crystal, space group, system, theory, remark, result
additional zinc atom in the amorphous MgSiO3 matrix, -, "+2 charge state, Fermi level at the middle of the gap, averaged over supercells using the most stable site in each", r²SCAN+rVV10 on r²SCAN geometries, not checked against measurements; a learned potential made the glass, E_sol (ref. bulk Zn) -0.39 eV; dissolution energy with respect to a free Zn atom -2.07 eV
monoclinic ZrO2, P21/c, "Ti on Zr's site next to interstitial F, charge -2, spin 1/2, about C1 symmetry, nucleus: Zr with 7 O at 2.08 to 2.25 Å, 3.39 Å from the atom with the most spin", hybrid DFT (HSE06), hardly checked against measurements for such a metal; the isotropic part is numerically unsure by about 3 MHz; the isotropic part lacks core polarization, ⁹¹Zr principal hyperfine coupling constant of smallest magnitude -3.52 MHz; ⁹¹Zr hyperfine interaction tensor eigenvalue of second-largest magnitude -4.24 MHz; ⁹¹Zr principal hyperfine coupling constant of largest magnitude -4.47 MHz
"fluorinated monoclinic HfO2(001), with 7.6 bridging F per nm²", -, "surface Hf atom (bonded to 4 O and 2 F, and to F of the adsorbate; 0.9 Å below the adsorbate-free surface's top heavy atom) beside intact adsorbed MoF6, coverage 0.95 per nm²", PBEsol ΔSCF on r²SCAN+rVV10 geometries, "its lab check passed, but had no case like this; one of several forms of this termination; the surface is metastable, as it has a lower form; partly dissociated, with a bond stretched by over 18%; at best metastable, as a reacted form is lower; less sure for a transition metal in a compound", Hf 4f7/2 binding energy shift relative to the substrate peak 0.27 eV
amorphous SiO2 surface bearing 4.1 OH groups per nm², -, "reaction O-H* + O-GeI3* → (O)2GeI2* + HI (later ligand exchange; following O-H* + GeI4 → O-GeI3* + HI; the grafted Ge is bonded to one O of the surface), surface cell area 1.45 nm²", r²SCAN+rVV10, one patch of a glass that a learned potential made, transition-state interatomic distance of the H–I bond made in the reaction 2.12 Å; transition-state interatomic distance of the Ge–O bond made in the reaction 1.93 Å; transition-state interatomic distance of the O–H bond broken in the reaction 1.06 Å; transition-state interatomic distance of the Ge–I bond broken in the reaction 3.40 Å; lower bound on ν_imag at the transition state 43 cm⁻¹
trimolybdenum silicide (Mo3Si), Pm-3n, "vacancy-mediated tantalum diffusion, substituting for Mo, as a complex with a vacant Mo site", optB86b-vdW on r²SCAN geometries, not checked against measurements; an upper bound; activation energies built on it missed their lab check, "energy barrier for migration parallel to [100] 3.22 eV; upper-bound activation energy for migration in three dimensions 3.48 eV; E_saddle,max (solute hops) − E_min (solute–vacancy pair) 0.87 eV"
silicon (Si), -, "Ge(Si)–Si(i) pair, net magnetization 0 μB (q = +2), 1 μB (q = +1)", hybrid DFT (HSE06), "one charge is never the lowest (negative U); such barriers missed their lab check, and real ones can be far lower", classical barrier for hole capture at charge state +1 (configuration-coordinate diagram) 0.10 eV
a-In–Ga–Zn–O with cation ratio In:Ga:Zn = 3:2:1, -, "In atom (bonded to 4 O; 3.83 Å from the defect) at interstitial H (charge -1; as a hydroxyl; nearest metals Ga at 2.3 Å, Ga at 2.6 Å, Zn at 2.6 Å, Ga at 2.7 Å and In at 2.9 Å)", HSE06 on r²SCAN geometries, "such values missed their lab check, which had only other elements; a learned potential made the glass; it may ionize in a larger cell; metals trap two of the electrons, and in HSE06 such forms are almost never as stable as charge +1", C_Q(¹¹⁵In) -190 MHz
a-In–Ga–Zn–O with cation ratio In:Ga:Zn = 5:1:6, -, "In atom (with a share of the trapped electrons; neighbours O at 2.16, 2.18 and 2.21 Å; nearest metal Zn at 3.06 Å; 2.33 Å from the defect) at an O vacancy holding two H (charge 0; as one H on metal and a hydroxyl; the missing O was bonded to 2 In and 1 Ga; nearest metals Ga at 1.9 Å, In at 2.3 Å, In at 2.5 Å, Zn at 3.2 Å and Zn at 3.8 Å)", LAK on r²SCAN geometries, "such values missed their lab check, which had only other elements; a learned potential made the glass; it may ionize in a larger cell", C_Q(¹¹⁵In) -264 MHz; electric field gradient asymmetry parameter 0.50
β-Si3N4(0001) with 6.0 NH2 and 6.0 NH per nm², -, "band of the N-C stretch of CH2 bonded to C and N (mixed with the C-C stretch of CH3 bonded to C; rock of CH3 bonded to C; the lower in wavenumber of 2 such; one mode per cell) at the reacting site before the step N-Hf(NH2)(NEtMe)2* + NH3 → N-Hf(NH2)2(NEtMe)* + HNEtMe (earlier: Hf(NEtMe)4 binds at N-H and loses NEtMe as HNEtMe, then NH3 replaces the grafted group's NEtMe with NH2, releasing HNEtMe), 1.5 nm² cell", rev-vdW-DF2, not checked against measurements, IR intensity per cell with the field normal to the surface 0.0 km/mol
breaking of the Si-N bond of the SiN_x model cluster Si(OH)3-NHSiH3 by the H3PO4/H3O⁺ pair in water, -, "1 M pre-complexed etchant, +3 explicit H2O, associative route", LC-ωPBE-D3(BJ)/SMD//B3LYP-D4, this method missed its lab check; the change with temperature is unreliable; ωB97M-V's Si-N barriers are far below those from measured etch rates, base-10 logarithm of the per-bond Eyring rate in s⁻¹ at 80 °C and a pre-associated etchant concentration of 1 mol L⁻¹ 5.1; base-10 logarithm of the per-bond Eyring rate in s⁻¹ at 160 °C and a pre-associated etchant concentration of 1 mol L⁻¹ 4.4
reaction Ru(CH3)Cp(CO)2* → RuCp(CO)2* + CH3* on Ru(0001) precovered with 10.1 O per nm², -, 1.59 nm² surface supercell, harmonic transition-state theory on RPBE//rev-vdW-DF2, "may be too fast, as any rise to the separated fragments isn't counted; the reactant is unbound in this method, so this means little", log10 k_f(200 °C) in s⁻¹ 13.0; log10 k_f(300 °C) in s⁻¹ 13.1; log10 k_f(400 °C) in s⁻¹ 13.1
reaction Rh(C2H4)2(Cp)* → Rh(C2H4)(Cp)* + C2H4* on Rh(100), -, -, harmonic transition-state theory on optB88-vdW//rev-vdW-DF2, the same calculation in rev-vdW-DF2 missed its lab check on barriers; an earlier saddle may be higher, log10 of the reactive uptake coefficient per gas-surface collision at T = 300 °C 0.0